Calculated properties

Compound  Space group  Case  Method  Frequency below which heat is carried in 100 nm grains (50%) [cm-1]  Frequency below which heat is carried in 100 nm grains (90%) [cm-1]
kappa-Ga2O3  -  at 600 K  r²SCAN  62  283
Sr2ScF7  P21/c  at 300 K  r²SCAN  57  191
YBiMg2O6 (yttrium bismuth magnesium oxide)  R3  at 600 K  r²SCAN  76  155
LaB3O6  C2/c  at 600 K  r²SCAN  167  820
NdAlGe2O7  P21/c  at 600 K  r²SCAN  66  185
Hf3Ni4Bi2Sb2 (hafnium nickel bismuth antimonide)  I-42m  at 600 K  r²SCAN  52  115
Na2AgAs (sodium silver arsenide)  Cmcm  at 300 K  r²SCAN  49  131
Ce2AuP2O  P-1  at 300 K  r²SCAN  48  130